First-principles data

DFT-LDA predicts that SrZrO3 perovskite with combined Bi_Sr and K_Sr substitution (1 and 1 per 8 f.u.) (stress-free Pm cell, most stable ordering found, pseudocubic frame with a ≤ b ≤ c, single-domain state at 0 K, strain held fixed) (remark: the same calculation in r2SCAN+rVV10 missed its lab check; functionals give different space groups; the cell is polar, so this may be a frozen ferroelectric's response) has an average static permittivity ⟨εs⟩ of 43.6, a static dielectric tensor component εaa of 49.8, a static dielectric constant along b of 41.2 and a total (ionic + electronic) dielectric constant in the c direction of 39.8. DFT-LDA predicts that a (110) superlattice of perovskite SrTiO3 and SrZrO3 (2 and 2 cation planes in turn, stress-free, space group Pc, pseudocubic axes a ≤ b, single domain at 0 K and fixed strain) (remark: the same calculation in r2SCAN+rVV10 missed its lab check; the cell is polar, so this may be a frozen ferroelectric's response; omits the quantum motion that keeps real SrTiO3 non-polar) has an average static permittivity ⟨εs⟩ of 54.2, a static permittivity ε⊥ perpendicular to the layers of 72.5, a static dielectric tensor component εaa of 65.2, a static dielectric constant along b of 65.2 and a total (ionic + electronic) dielectric constant in the c direction of 32.4.